Simulation summary

[DD-r2SCANH] CdSSe5Zn5 (P3m1, trigonal), Ga dopant on a Zn site (Ga_Zn) (site 1 of 5), 1 in 15 (remark: doubtful): total spin moment ms of the cell = 0.500 μB, max. atomic spin moment ms = 0.151 μB
[r2SCAN+D3(BJ)] HfS3SeSn (P-1, triclinic), N dopant on a S site (N_S) (site 1 of 3), 1 in 12: total spin moment ms of the cell = 1 μB, max. atomic spin moment ms = 0.772 μB
[DFT-r2SCAN] Mg2O4Si (Cmc2_1, orthorhombic), Ir dopant on a Mg site (Ir_Mg) (4-fold site), 1 in 12: total spin moment ms of the cell = 1 μB, max. atomic spin moment ms = 0.574 μB
[r2SCAN+rVV10] FeO5Ti2 (P-1, triclinic), S dopant on an O site (S_O) (next to 2 Fe and 2 Ti), 1 in 20: total spin moment ms of the cell = 0.000 μB, max. atomic spin moment ms = 3.557 μB